Task: estimate the r²SCAN for the defects, against the other code's G0W0 band edges result for orthorhombic InNSZn (Pca2_1, orthorhombic).
Answer: p-type doping limit above G0W0's valence-band top 1.32 eV and n-type doping limit below G0W0's conduction-band bottom -1.21 eV